TM gives CGaTa2 (R-3m, No. 166) an electronic density of states near the Fermi level (within about 0.2 eV) of 0.474 states/eV per atom and a Fermi velocity averaged over the Fermi surface of 5.024 10⁵ m/s.
DFT-HSE06 predicts that MnNiTaTi (F-43m, No. 216) (+1% (001) biaxial strain) has an electronic density of states near the Fermi level (within about 0.2 eV) of 0.837 states/eV per atom, a Fermi velocity averaged over the Fermi surface of 3.386 10⁵ m/s, a strain energy per atom of 1.535 meV per atom and an average in-plane stress (σ_xx + σ_yy)/2 (tensile > 0) of 2.289 GPa.
LDA (VWN) gives CaMgYZn (P4mm) (remark: doubtful) an electronic density of states near the Fermi level (within about 0.2 eV) of 0.876 states/eV per atom.
WC gives Nb5Ni (Cmmm) an electronic density of states near the Fermi level (within about 0.2 eV) of 1.008 states/eV per atom.
DFT (LDA) gives MgZn6In (P-6m2) (on the lattice of MgCu6In) an electronic density of states near the Fermi level (within about 0.2 eV) of 0.268 states/eV per atom.
DFT-r2SCAN gives BaGeSiZn2 (I4mm, No. 107) an electronic density of states near the Fermi level (within about 0.2 eV) of 0.175 states/eV per atom.
DFT-PBEsol predicts that Ga2La3 (I4/mmm, No. 139) (-3% (001) biaxial strain) has an electronic density of states near the Fermi level (within about 0.2 eV) of 1.019 states/eV per atom, a strain energy per atom of 4.897 meV per atom and an average in-plane stress (σ_xx + σ_yy)/2 (tensile > 0) of -0.950 GPa.
HSEsol predicts that AgLuMg2 (F-43m, No. 216) has an electronic density of states near the Fermi level (within about 0.2 eV) of 0.464 states/eV per atom and a Fermi velocity averaged over the Fermi surface of 6.109 10⁵ m/s.
rVV10 gives Hf2NbS3Te3 (P3m1, No. 156) an electronic density of states near the Fermi level (within about 0.2 eV) of 0.535 states/eV per atom, a Voigt–Reuss–Hill shear modulus of 21.31 GPa, an E_VRH of 52.99 GPa, an elastic stiffness constant C11 of 93.85 GPa, an elastic stiffness constant C12 of 20.30 GPa and an elastic stiffness constant C13 of 13.46 GPa.
DFT-PBEsol gives AsIn4P2Te (Cmmm, No. 65) an electronic density of states near the Fermi level (within about 0.2 eV) of 0.404 states/eV per atom, a Voigt–Reuss–Hill shear modulus of 35.92 GPa, an E_VRH of 92.24 GPa, a ν_H of 0.284, a longitudinal wave speed c_L in a polycrystal of 4.266 km s⁻¹ and a transverse sound velocity v_t of the polycrystalline aggregate of 2.344 km s⁻¹.
LAK predicts that CdSn2As2 (R-3m) (+1.5% shear strain between [11-20] and [1-100]) has an electronic density of states near the Fermi level (within about 0.2 eV) of 0.262 states/eV per atom.
DFT-r2SCAN predicts that AgBaC2 (P4/mmm, No. 123) has an electronic density of states near the Fermi level (within about 0.2 eV) of 0.937 states/eV per atom, an isotropically averaged Drude plasma energy of 3.322 eV, an ω_p (basal plane) of 3.530 eV, an ω_p ∥ c of 2.862 eV, a bulk resistivity × MFP, directional mean of 14.10 10⁻¹⁶ Ω m² and a product of resistivity and electron mean free path in the ab plane of 12.85 10⁻¹⁶ Ω m².